Calculated properties

[MACE-MPA-0 (machine-learned potential)] Ta4C (Pm-3m): lowest optical-branch frequency at the BZ center (negative for an imaginary mode) = 74.22 cm⁻¹
[PET-MAD-S 1.6 (machine-learned potential)] HfTi5Si6 (Pmmm): lowest optical-branch frequency at the BZ center (negative for an imaginary mode) = -38.90 cm⁻¹
[GGA-PBE] AgSe3 (Im-3m): lowest optical-branch frequency at the BZ center (negative for an imaginary mode) = 80.34 cm⁻¹
[PET-OMAD-S (machine-learned potential)] CuSnO2, sheet, +1.6% biaxial strain in its plane: lowest optical-branch frequency at the BZ center (negative for an imaginary mode) = 152.2 cm⁻¹